{"formula": "CuAg3In4Te8", "sg": "Cm", "xc": "DFT-r2SCAN", "formation energy [eV atom⁻¹]": -0.32}
{"formula": "ordered Ta0.25Nb0.75W", "sg": "Pmmm", "xc": "optB86b-vdW", "remark": "doubtful: it includes the strain energy of another functional's geometry", "formation energy [eV atom⁻¹]": -0.05}